## aqueous cleavage of the Ge-N bond of Ge(OH)3-NHGeH3 (a cluster model of germanium oxynitride) by HF2⁻, 3 added explicit waters, c(etchant) = 1 mol/L, along the associative path
r2SCAN-D4/SMD//B3LYP-D4 results
remark: this method missed its lab check
Gibbs energy change ΔG for forming the prereaction complex from the separated reactants at 25 °C: 1.4 kJ mol⁻¹
Gibbs free energy change at 25 °C from the separated reactants to transition state 1 (Ge-F bond-forming step): 12.7 kJ mol⁻¹
Gibbs energy change from the separated reactants to the first intermediate (adduct) at 25 °C: -30.9 kJ mol⁻¹
ΔG‡(TS2) with respect to the separated reactants for Ge–F bond formation at 25 °C: -6.7 kJ mol⁻¹
Gibbs free energy of the second intermediate (adduct) relative to the separated reactants at 25 °C: -33.2 kJ mol⁻¹
Gibbs free energy change from the isolated reactants to transition state 3 (germanium–nitrogen bond scission) at 25 °C: 0.9 kJ mol⁻¹

## oxidative attack of CH3C(O)OOH on the Si–H bond of the SiGeSn model cluster Si(SiH3)(SnH3)(OH)-H in aqueous solution, with 3 extra water molecules treated explicitly, 1 mol L⁻¹ etchant, oxidation via a multistep mechanism
r2SCAN-D4/SMD//B3LYP-D4 results
remark: this method missed its lab check
Gibbs energy change ΔG for forming the prereaction complex from the separated reactants at 25 °C: 14.9 kJ mol⁻¹
G_rel of the 1st TS (Si–O formation with 2-fold H transfer, 25 °C, separated reactants as reference): 55.0 kJ mol⁻¹
ΔG(INT) vs. separated reactants (adduct, 25 °C): 43.5 kJ mol⁻¹
ΔG‡ of TS2 for H transfer with O–H formation, Si–H cleavage and O–O cleavage at 25 °C, measured from the separated reactants: 57.1 kJ mol⁻¹
ΔG(separated reactants → product complex) at 25 °C: -414.1 kJ mol⁻¹

## HF-mediated Si–O bond hydrolysis in Si(OH)3–OSiH3 (SiO2 cluster model) in water, 3 added explicit waters, c(etchant) = 1 mol/L, along the associative path
PBE0-D3(BJ)/SMD//B3LYP-D4 results
remark: this method missed its lab check
Gibbs energy change ΔG for forming the prereaction complex from the separated reactants at 25 °C: 21.4 kJ mol⁻¹
Gibbs free energy change at 25 °C from the separated reactants to transition state 1 (Si-O bond-forming step): 65.5 kJ mol⁻¹
Gibbs energy change from the separated reactants to the first intermediate (adduct) at 25 °C: 61.0 kJ mol⁻¹
Gibbs free energy of the second intermediate (adduct) relative to the separated reactants at 25 °C: 84.0 kJ mol⁻¹
G_rel of the 3rd intermediate (adduct, T = 25 °C, zero at isolated reactants): 82.3 kJ mol⁻¹
ΔG(separated reactants → product complex) at 25 °C: 32.4 kJ mol⁻¹

## aqueous Si–H oxidation of Si(OH)2F-H with H2O2 as the oxidant, with 3 extra water molecules treated explicitly, 1 mol L⁻¹ etchant, oxidation via a multistep mechanism
PBE0-D3(BJ)/SMD//B3LYP-D4 results
remark: this method missed its lab check
Gibbs energy change ΔG for forming the prereaction complex from the separated reactants at 25 °C: 12.1 kJ mol⁻¹
G_rel of the 1st TS (Si–O formation with 2-fold H transfer, 25 °C, separated reactants as reference): 67.3 kJ mol⁻¹
ΔG(INT) vs. separated reactants (adduct, 25 °C): 52.2 kJ mol⁻¹
Gibbs energy of the second transition state relative to the separated reactants (H-O forms, Si-H breaks, O-O breaks and 2 H transfers, 25 °C): 90.2 kJ/mol
ΔG(separated reactants → product complex) at 25 °C: -435.9 kJ mol⁻¹

## aqueous cleavage of the Si-O bond of Si-OH at a corner of the cage Si4O6, whose other corners bear H (a cluster model of SiO2) by HF, 3 added explicit waters, c(etchant) = 1 mol/L, along the associative path
PBE0-D3(BJ)/SMD//B3LYP-D4 results
remark: this method missed its lab check
Gibbs energy change ΔG for forming the prereaction complex from the separated reactants at 25 °C: 19.2 kJ mol⁻¹
Gibbs free energy change at 25 °C from the separated reactants to transition state 1 (Si-F bond-forming step): 43.8 kJ mol⁻¹
Gibbs energy change from the separated reactants to the first intermediate (adduct) at 25 °C: 26.0 kJ mol⁻¹
Gibbs free energy of the second transition state (H transfer) relative to the separated reactants at 25 °C: 26.7 kJ mol⁻¹
Gibbs free energy of the second intermediate (adduct) relative to the separated reactants at 25 °C: 19.7 kJ mol⁻¹
ΔG(TS3, Si–O formation) vs. separated reactants at 25 °C: 39.5 kJ mol⁻¹

## HBr-induced splitting of Ti(OH)3-OTi(OH)3 (TiO2 model cluster) at its Ti–O bond under aqueous conditions, 3 additional explicit water molecules, 1 M preassociated etchant, incoming ligand binds to the metal first
LC-ωPBE-D3(BJ)/SMD//B3LYP-D4 results
remark: this method missed its lab check; includes the metal's uptake of water; the metal may hold too few waters; forms with a further bridge, which can be much lower, were left out
Gibbs energy change ΔG for forming the prereaction complex from the separated reactants at 25 °C: -20.4 kJ mol⁻¹
ΔG_TS1 referenced to the separate reactants (Ti–Br bond making and H transfer, T = 25 °C): 31.1 kJ mol⁻¹
ΔG of the intermediate vs. separated reactants (bond intact, new ligand other than H2O on the metal, 25 °C): 7.7 kJ mol⁻¹
Gibbs free energy of TS2 (Ti–O bond cleavage) relative to the separated reactants at 25 °C: 24.0 kJ mol⁻¹
ΔG(separated reactants → product complex) at 25 °C: 17.0 kJ mol⁻¹

## Si–N bond-breaking reaction between HF2⁻ and a cluster mimicking silicon nitride (Si(NH2)2(OH)-NH2) under aqueous conditions, 3 added explicit waters, c(etchant) = 1 mol/L, along the associative path
DLPNO-CCSD(T)/CBS//B3LYP-D4 plus ωB97M-V/SMD solvation results
remark: this method missed its lab check
Gibbs energy change ΔG for forming the prereaction complex from the separated reactants at 25 °C: 18.5 kJ mol⁻¹
Gibbs free energy change at 25 °C from the separated reactants to transition state 1 (Si-F bond-forming step): 40.4 kJ mol⁻¹
Gibbs energy change from the separated reactants to the first intermediate (adduct) at 25 °C: -21.4 kJ mol⁻¹
Gibbs free energy of the second intermediate (adduct) relative to the separated reactants at 25 °C: -33.8 kJ mol⁻¹
Gibbs free energy of TS2 (Si–N bond cleavage) relative to the separated reactants at 25 °C: -20.3 kJ mol⁻¹
ΔG(separated reactants → product complex) at 25 °C: -24.3 kJ mol⁻¹

## aqueous cleavage of the Al-N bond of [Al(OH)3-NH2]⁻ (a cluster model of AlN in an alkali) by HF with H3O⁺, 3 additional explicit water molecules, 1 M preassociated etchant, incoming ligand binds to the metal first
PBE0-D3(BJ)/SMD//B3LYP-D4 results
remark: this method missed its lab check; includes the metal's uptake of water; the metal may hold too few waters
Gibbs energy change ΔG for forming the prereaction complex from the separated reactants at 25 °C: -128.6 kJ mol⁻¹
G_rel of the 1st TS (Al–F formation with 3-fold H transfer, 25 °C, separated reactants as reference): -108.9 kJ mol⁻¹
ΔG of the intermediate vs. separated reactants (bond intact, new ligand other than H2O on the metal, 25 °C): -168.0 kJ mol⁻¹
Gibbs free energy of TS2 (Al–N bond cleavage) relative to the separated reactants at 25 °C: -143.1 kJ mol⁻¹
ΔG(separated reactants → product complex) at 25 °C: -185.5 kJ mol⁻¹

## breaking of the silicon-silicon bond in Si(SiH3)2(OH)-SiH3 (a molecular model of silicon) by NH3 under aqueous conditions, 3 additional explicit water molecules, 1 M etchant, direct pathway without adduct formation
ωB97M-V/SMD//B3LYP-D4 results
remark: this method missed its lab check
Gibbs energy change ΔG for forming the prereaction complex from the separated reactants at 25 °C: 20.9 kJ mol⁻¹
Gibbs free energy of the first transition state (Si-N bond formation and Si-Si bond cleavage) relative to the separated reactants at 25 °C: 117.5 kJ mol⁻¹
G_rel of the intermediate after bond scission and attachment of a new group to the center (25 °C, reference: separated reactants): 105.7 kJ mol⁻¹
Gibbs free energy of the second transition state (H transfer) relative to the separated reactants at 25 °C: 106.3 kJ mol⁻¹
ΔG(separated reactants → product complex) at 25 °C: -34.7 kJ mol⁻¹

## the aqueous cleavage of the Ga-O bond of GaF2(H2O)-OGa(OH)2(H2O) (a cluster model of Ga2O3) by OH⁻, 3 further explicit waters, etchant at 1 mol/L, hydrolysis
LC-ωPBE-D3(BJ)/SMD//B3LYP-D4 results
remark: this method missed its lab check; includes the metal's uptake of water; the metal may hold too few waters; forms with a further bridge, which can be much lower, were left out
Gibbs energy change ΔG for forming the prereaction complex from the separated reactants at 25 °C: -62.2 kJ mol⁻¹
G(TS) − ΣG(isolated reactants) for Ga–O bond cleavage at 25 °C: -33.3 kJ mol⁻¹
ΔG(separated reactants → product complex) at 25 °C: -45.8 kJ mol⁻¹

## Si–O scission in SiH3-OH(aq) by HF + H3O⁺, explicit solvation by 3 extra waters, 1 molar etchant in preassociated form, associative channel
r2SCAN-D4/SMD//B3LYP-D4 results
remark: this method missed its lab check
Gibbs energy change ΔG for forming the prereaction complex from the separated reactants at 25 °C: 22.5 kJ mol⁻¹
G_rel of the 1st TS (Si–F formation with 3-fold H transfer, 25 °C, separated reactants as reference): 44.3 kJ mol⁻¹
ΔG(INT) vs. separated reactants (adduct, 25 °C): 13.6 kJ mol⁻¹
ΔG(separated reactants → TS2) for Si–O bond cleavage with transfer of hydrogen at 25 °C: 11.3 kJ mol⁻¹
ΔG(separated reactants → product complex) at 25 °C: 7.6 kJ mol⁻¹

## HCl attack on a GeF3-OSiH3 cluster representing oxidized SiGe with Ge–O bond rupture in aqueous medium, explicit solvation by 3 extra waters, 1 molar etchant in preassociated form, associative channel
ωB97M-V/SMD//B3LYP-D4 results
remark: this method missed its lab check
Gibbs energy change ΔG for forming the prereaction complex from the separated reactants at 25 °C: 34.7 kJ mol⁻¹
Gibbs energy change from the separated reactants to the first intermediate (adduct) at 25 °C: -27.0 kJ mol⁻¹
Gibbs free energy ΔG at 25 °C of the second transition state, in which the Ge–O bond forms and hydrogen is transferred, referenced to infinitely separated reactants: -15.5 kJ mol⁻¹
Gibbs free energy of the second intermediate (adduct) relative to the separated reactants at 25 °C: -35.3 kJ mol⁻¹
G_rel of the 3rd intermediate (adduct, T = 25 °C, zero at isolated reactants): -42.9 kJ mol⁻¹
Gibbs free energy change from the separated reactants to the fourth intermediate (an adduct) at 25 °C: -18.6 kJ mol⁻¹

## the aqueous cleavage of the Si-O bond of Si(CH3)3-OSi(OH)3 (a cluster model of a silylated oxide or low-k film) by OH⁻ with N(CH3)4⁺, 3 further explicit waters, etchant at 1 mol/L, its parts already together, associative path
r2SCAN-D4/SMD//B3LYP-D4 results
remark: this method missed its lab check
Gibbs energy change ΔG for forming the prereaction complex from the separated reactants at 25 °C: -21.5 kJ mol⁻¹
Gibbs free energy change at 25 °C from the separated reactants to transition state 1 (Si-O bond-forming step): 68.2 kJ mol⁻¹
ΔG(INT) vs. separated reactants (adduct, 25 °C): 57.3 kJ mol⁻¹
Gibbs free energy of TS2 (Si–O bond cleavage) relative to the separated reactants at 25 °C: 59.2 kJ mol⁻¹
ΔG(separated reactants → product complex) at 25 °C: -11.4 kJ mol⁻¹

## OH⁻-mediated Si–O bond breaking with N(CH3)4⁺ participation in the SiO2 model compound Si(OH)2F-OSiH3 in water, explicit solvation by 3 extra waters, 1 molar etchant in preassociated form, associative channel
ωB97M-V/C-PCM//B3LYP-D4 results
remark: this method missed its lab check
Gibbs energy change ΔG for forming the prereaction complex from the separated reactants at 25 °C: -34.7 kJ mol⁻¹
G_rel of the 1st TS (Si–O formation with 2-fold H transfer, 25 °C, separated reactants as reference): 6.6 kJ mol⁻¹
ΔG(INT) vs. separated reactants (adduct, 25 °C): -39.4 kJ mol⁻¹
Gibbs free energy of TS2 (Si–O bond cleavage) relative to the separated reactants at 25 °C: -4.2 kJ mol⁻¹
ΔG(separated reactants → product complex) at 25 °C: -41.1 kJ mol⁻¹

## Si–N bond cleavage by H2O, aided by H2PO4⁻(aq), in the Si(OH)3-N(SiH3)2 cluster model of silicon nitride, 3 added explicit waters, c(etchant) = 1 mol/L, along the associative path
PBE0-D3(BJ)/SMD//B3LYP-D4 results
remark: this method missed its lab check
Gibbs energy change ΔG for forming the prereaction complex from the separated reactants at 25 °C: -0.7 kJ mol⁻¹
Gibbs free energy change at 25 °C from the separated reactants to transition state 1 (Si-O bond-forming step): 81.7 kJ mol⁻¹
ΔG(INT) vs. separated reactants (adduct, 25 °C): 67.3 kJ mol⁻¹
ΔG(separated reactants → product complex) at 25 °C: -27.5 kJ mol⁻¹

## aqueous oxidation of the Si-H bond of Si(AsH2)(SiH3)(OH)-H (a cluster model of silicon with arsenic) by H2O2, with 3 extra water molecules treated explicitly, 1 mol L⁻¹ etchant, oxidation via a multistep mechanism
ωB97M-V/C-PCM//B3LYP-D4 results
remark: this method missed its lab check
Gibbs energy change ΔG for forming the prereaction complex from the separated reactants at 25 °C: 22.7 kJ mol⁻¹
ΔG(INT) vs. separated reactants (adduct, 25 °C): 72.7 kJ mol⁻¹
ΔG‡ of TS2 for H transfer with O–H formation, Si–H cleavage and O–O cleavage at 25 °C, measured from the separated reactants: 131.1 kJ mol⁻¹
ΔG(separated reactants → product complex) at 25 °C: -423.3 kJ mol⁻¹

## Si-O bond breaking by HF in the water-solvated Si(CH3)3-OSiH3 cluster model of a low-permittivity organosilicate, 3 added explicit waters, c(etchant) = 1 mol/L, along the associative path
ωB97M-V/C-PCM//B3LYP-D4 results
remark: this method missed its lab check
Gibbs energy change ΔG for forming the prereaction complex from the separated reactants at 25 °C: 33.6 kJ mol⁻¹
ΔG(INT) vs. separated reactants (adduct, 25 °C): 121.8 kJ mol⁻¹
ΔG(separated reactants → product complex) at 25 °C: 25.0 kJ mol⁻¹

## the aqueous cleavage of the Si-O bond of Si(OH)2F-OSi(OH)3 (a cluster model of SiO2) by OH⁻, 3 further explicit waters, etchant at 1 mol/L, associative path
r2SCAN-D4/SMD//B3LYP-D4 results
remark: this method missed its lab check
Gibbs energy change ΔG for forming the prereaction complex from the separated reactants at 25 °C: -45.0 kJ mol⁻¹
ΔG_TS1 referenced to the separate reactants (Si–O bond making and H transfer, T = 25 °C): -15.1 kJ mol⁻¹
ΔG(INT) vs. separated reactants (adduct, 25 °C): -38.7 kJ mol⁻¹
Gibbs free energy of TS2 (Si–O bond cleavage) relative to the separated reactants at 25 °C: -3.1 kJ mol⁻¹
ΔG(separated reactants → product complex) at 25 °C: -31.1 kJ mol⁻¹

## Ga(OH)2(H2O)–NHGa(OH)2(H2O) + H2O (aqueous Ga–N cleavage, GaN cluster model), extra explicit H2O: 3, medium: pure water, reaction: hydrolysis
ωB97M-V/SMD//B3LYP-D4 results
remark: this method missed its lab check; includes the metal's uptake of water; the metal may hold too few waters; forms with a further bridge, which can be much lower, were left out
Gibbs energy change ΔG for forming the prereaction complex from the separated reactants at 25 °C: -7.3 kJ mol⁻¹
G(TS) − ΣG(isolated reactants) for Ga–N bond cleavage at 25 °C: 53.2 kJ mol⁻¹
ΔG(separated reactants → product complex) at 25 °C: -23.1 kJ mol⁻¹

## the aqueous oxidation of the Si-H bond of Si(GeH3)3-H (a cluster model of SiGe) by H2O2, 3 further explicit waters, etchant at 1 mol/L, multistep oxidation
PBE0-D3(BJ)/SMD//B3LYP-D4 results
remark: this method missed its lab check
Gibbs energy change ΔG for forming the prereaction complex from the separated reactants at 25 °C: 25.8 kJ mol⁻¹
ΔG(INT) vs. separated reactants (adduct, 25 °C): 100.7 kJ mol⁻¹
ΔG‡ of TS2 measured from the separated reactants at 25 °C (H–O formation with Si–H and O–O scission): 133.0 kJ mol⁻¹
ΔG(separated reactants → product complex) at 25 °C: -382.5 kJ mol⁻¹

## the aqueous cleavage of the Ge-Ge bond of GeH2(GeH3)-GeH3 (a cluster model of germanium) by water (helped by F⁻), 3 further explicit waters, etchant at 1 mol/L, direct path with no adduct
r2SCAN-D4/SMD//B3LYP-D4 results
remark: this method missed its lab check
Gibbs energy change ΔG for forming the prereaction complex from the separated reactants at 25 °C: 25.3 kJ mol⁻¹
G_rel of the intermediate after bond scission and attachment of a new group to the center (25 °C, reference: separated reactants): 137.1 kJ mol⁻¹
Gibbs free energy of TS2 (2 H transfers) relative to the separated reactants at 25 °C: 136.9 kJ mol⁻¹
ΔG(separated reactants → product complex) at 25 °C: 50.1 kJ mol⁻¹

## aqueous-phase Cl2 oxidation of the Si(OH)3-SiH3 cluster model of Si at its Si-Si bond, oxidation in a single elementary step, 1 molar etchant, 3 more waters included explicitly
ωB97M-V/C-PCM//B3LYP-D4 results
remark: this method missed its lab check
Gibbs energy change ΔG for forming the prereaction complex from the separated reactants at 25 °C: 16.6 kJ mol⁻¹
Gibbs energy of the transition state relative to the separated reactants (2 Si-Cl bonds form, Si-Si breaks and Cl-Cl breaks, 25 °C): 85.1 kJ/mol
ΔG(separated reactants → product complex) at 25 °C: -409.5 kJ mol⁻¹

## the aqueous cleavage of the B-O bond of B(OH)2-OSi(OH)3 (a cluster model of borosilicate glass) by water (helped by NH3), 3 further explicit waters, etchant at 1 mol/L, associative path
PBE0-D3(BJ)/SMD//B3LYP-D4 results
remark: this method missed its lab check
Gibbs energy change ΔG for forming the prereaction complex from the separated reactants at 25 °C: 0.9 kJ mol⁻¹
ΔG_TS1 referenced to the separate reactants (B–O bond making and H transfer, T = 25 °C): 38.7 kJ mol⁻¹
ΔG(INT) vs. separated reactants (adduct, 25 °C): -0.4 kJ mol⁻¹
Gibbs free energy of TS2 (B–O bond cleavage) relative to the separated reactants at 25 °C: 37.6 kJ mol⁻¹
ΔG(separated reactants → product complex) at 25 °C: 5.6 kJ mol⁻¹

## aqueous H2O2 oxidation of the Ge-Si bond in a Ge(OSiH3)3-SiH3 cluster representing SiGe with a native oxide layer, with 3 extra water molecules treated explicitly, 1 mol L⁻¹ etchant, oxidation via a multistep mechanism
LC-ωPBE-D3(BJ)/SMD//B3LYP-D4 results
remark: this method missed its lab check
Gibbs energy change ΔG for forming the prereaction complex from the separated reactants at 25 °C: 28.1 kJ mol⁻¹
relative Gibbs free energy of Int1 (bond unbroken, 25 °C, separated reactants = 0): 73.1 kJ mol⁻¹
Gibbs free energy of TS2 (Ge–Si bond cleavage) relative to the separated reactants at 25 °C: 94.9 kJ mol⁻¹
Gibbs energy of the second reaction intermediate referenced to the infinitely separated reactants (after bond scission, with no group in its place, 25 °C): 35.3 kJ mol⁻¹
Gibbs energy of the third transition state relative to the separated reactants (Ge-O forms, O-O breaks and H transfer, 25 °C): 98.6 kJ/mol
ΔG(separated reactants → product complex) at 25 °C: -410.8 kJ mol⁻¹